Calculated properties

compound; system; theory; remark; result
SiCl adsorbed on the Si-terminated (112) surface of tetragonal MoSi2; -; rev-vdW-DF2; "this method missed its lab check; the surface itself rearranges"; ΔE_form with SiH4, HCl and H2 gases as the energy reference -1.10 eV
chlorine substituting for oxygen in amorphous indium zinc oxide with In:Zn = 2:1; at an O site originally bonded to In at 2.07 Å, In at 2.15 Å, In at 2.23 Å, In at 2.52 Å, Fermi level at the conduction band minimum, against ½Cl2 and ½O2; DD-PBE0; "a learned potential made the glass; not checked against measurements; one site in one model; includes a lasting rearrangement of the glass"; defect formation energy, q = +1 1.23 eV
H2O impurity (one molecule, intact or as two OH) in amorphous 1:1:2 In-Ga-Zn oxide; at a site beside a void where it rests at charge 0 as two hydroxyls, with O bonded to Ga at 1.85 Å, Zn at 2.07 Å, and O bonded to Zn at 2.03 Å, In at 2.19 Å, Zn at 2.44 Å, Fermi level at the conduction band minimum, against water vapour; DD-PBE0; "a learned potential made the glass; not checked against measurements, and a related check on crystals missed; without dispersion; one site in one model"; defect formation energy, q = 0 -1.03 eV
CH3C(ads) on HfSi(210) (Si-term., b < c < a); -; r²SCAN+rVV10//rev-vdW-DF2; the same calculation in rev-vdW-DF2 missed its lab check; formation energy referenced to gas-phase CH4 and H2 1.81 eV
CH3CO on Al/Co-terminated CoAl(110); -; optB88-vdW//rev-vdW-DF2; the same calculation in rev-vdW-DF2 missed its lab check; ΔE_form with CH4, H2O and H2 gases as the energy reference 1.14 eV
MoCp2 adsorbed on Mo(111); -; rev-vdW-DF2; this method missed its lab check; formation energy w.r.t. Mo(s) + CH4(g) + H2(g) 7.55 eV
nitrogen substituting for oxygen in amorphous indium gallium zinc oxide (In:Ga:Zn = 10:1:1); at an O site originally bonded to Zn at 1.97 Å, In at 2.13 Å, Ga at 2.15 Å, In at 2.21 Å, Fermi level at the conduction band minimum, against ½N2 and ½O2; r2SCAN meta-GGA; "a learned potential made the glass; not checked against measurements, and a related check on crystals missed; one site in one model"; "defect formation energy, q = +1 4.86 eV; defect formation energy, q = -1 4.69 eV"
CH3N(CH2)CH2 adsorbed on Al/Ir-terminated IrAl(110); -; rev-vdW-DF2; this method missed its lab check; ΔE_form with CH4, NH3 and H2 gases as the energy reference 1.96 eV
CHC_ads on iridium (211); -; r²SCAN+rVV10//rev-vdW-DF2; the same calculation in rev-vdW-DF2 missed its lab check; formation energy referenced to gas-phase CH4 and H2 1.58 eV
(O2)_i in low-density a-InGaZnO4 (ρ = 5.53 g cm⁻³); at a site beside a void where it rests at charge 0 as a triplet O2 molecule, with O bonded to no metal, and O bonded to no metal, Fermi level at the conduction band minimum, against O2 gas; r2SCAN meta-GGA; "a learned potential made the glass; not checked against measurements, and a related check on crystals missed; without dispersion; one site in one model"; defect formation energy, q = 0 -0.17 eV
Ni(CH3C(O)CHC(CH2)O)(acac) adsorbed on Ni/Si-terminated NiSi(111); acac: acetylacetonate; r²SCAN+rVV10//rev-vdW-DF2; "the same calculation in rev-vdW-DF2 missed its lab check; close to its periodic image, so may depend on the cell's size"; formation energy relative to Ni(s), CH4(g), H2O(g) and H2(g) 8.26 eV
AlHCp adsorbed on Al-terminated Al3Ti(110); -; r²SCAN+rVV10//rev-vdW-DF2; the same calculation in rev-vdW-DF2 missed its lab check; formation energy w.r.t. Al(s) + CH4(g) + H2(g) 5.29 eV
Cl on O's site in amorphous Ga-Zn oxide (Ga:Zn = 1:5); at an O site originally bonded to Zn at 1.96 Å, Zn at 2.00 Å, Zn at 2.02 Å, Zn at 2.03 Å, Fermi level at the conduction band minimum, against ½Cl2 and ½O2; HSE06 (relaxed in HSE06); "a learned potential made the glass; not checked against measurements; one site in one model"; defect formation energy, q = +1 1.38 eV
extra H atom at an interstitial site near the amorphous HfO2/amorphous SiO2 interface; 4.0 Å into the amorphous SiO2 from interface 2, bonded to 1 O at charge +1, bonded to 1 Si at charge -1, Fermi level at the VBM of amorphous HfO2, against H2 molecules; HISS; "one site in one model; not checked against measurements"; formation energy (q = 0) 2.26 eV
CH2 adsorbed on Rh(111); -; RPBE//rev-vdW-DF2; the same calculation in rev-vdW-DF2 missed its lab check; formation energy referenced to gas-phase CH4 and H2 1.19 eV
COOH* on PhEt-covered Ru(0001) (1.3 PhEt nm⁻²); 1.59 nm² cell, PhEt: ethylbenzene; rev-vdW-DF2; this method missed its lab check on clean surfaces; ΔE_form with H2O, CH4 and H2 gases as the energy reference 0.74 eV